{"compound": "C₁₀H₁₄N₂O₃", "space_group": "P1̄, No. 2", "method": "r2SCAN+rVV10", "mean electron mass [m_e]": 14.00}
{"compound": "MgAl₂TeS₆", "space_group": "C2/c, No. 15", "method": "r2SCAN meta-GGA", "mean electron mass [m_e]": 1.10}
{"compound": "Ba(OH)F", "space_group": "Pmn2₁, No. 31", "method": "r2SCAN meta-GGA", "mean electron mass [m_e]": 0.51}
{"compound": "KTaTeO₆", "space_group": "P3̄1c, No. 163", "method": "r2SCAN meta-GGA", "mean electron mass [m_e]": 0.79}